We ran DFT-r2SCAN on an AlCo₄Ti₅(110) slab (space group No. 123) (t_film = 4.1 Å) (remark: doubtful) and found that its DOS within ~0.2 eV of EF is 0.640 states/eV per atom, its spin polarization near the Fermi level is -0.84 % and its largest atomic spin magnetic moment is 1.241 μB. We ran AM05 on the point defect Mgᵢ⁰ in CuMg₃PtY₃Zn (space group No. 143) (27-atom simulation cell) and found that its DOS within ~0.4 eV of EF is 0.684 states/eV per atom. When the (11-20) surface of alpha-Fe2O3 (space group R-3c) (4.7 Å film) is calculated with DFT-HSE06, the magnetic moment is 1.6 μB per atom. When the point defect Ga(Al) in tetragonal AlPt₃ (space group No. 127) (1/8 substitution) is calculated with DFT-HSE06, the DOS within ~0.4 eV of EF is 0.421 states/eV per atom. We ran vdW-DF-cx on Ag₆CaLa₂ (space group No. 191) and found that its DOS within ~0.2 eV of EF is 0.752 states/eV per atom. We ran MS1 on a PdPtScZr(110) slab (space group No. 216) (t_film = 4.6 Å) and found that its DOS within ~0.2 eV of EF is 0.810 states/eV per atom. When a neutral Mg interstitial in Mg2Sc2Cu (space group I4/mmm) (25-atom cell) is calculated with DFT-r2SCAN, the max. displacement of host atoms is 2.437 Å. We ran r2SCAN+SOC on a GeSi₃VW(110) slab (space group No. 99) (t_film = 11.3 Å) and found that its vacuum work function is 4.2 eV.